compound  symmetry  case  method  remark  result
Ga3InP3As  P1  -  PET-OMat-S (machine-learned potential)  -  mean atomic volume 22.9 Å3/atom
As$_3$Cs$_6$Sc$_2$Se$_3$Y  P-62m, no. 189  -  PET-OMAD-S (machine-learned potential)  -  highest zone-center phonon frequency of the computed cell 261.5 1/cm
cubic Rb$_2$Se(111)  -  18.4 Å film  PBE+D3(BJ)  -  IP 2.96 eV
GaLiSe$_2$(11-20)  R3m, no. 160  6.1 Å film  PBE  -  surface energy 0.26 J m-2
STi  -  (10-10) film, about 8 Å thick  HSE06  -  calculated band gap 0.00 eV
Ni2Si  Fm-3m  neutral Si interstitial, 24-atom cell, Ni-rich  r2SCAN  -  energy of formation 1.12 eV
B2 AlRh  Pm-3m  -  MS2  doubtful  density of states N(E) averaged over approximately E$_F$ ± 0.4 eV 0.268 states/eV per atom
ZrRu2  P63/mmc  (10-10) surface, 8.9 Å film  PBE  doubtful: it includes the strain energy of another functional's geometry  surface energy 2.57 J m-2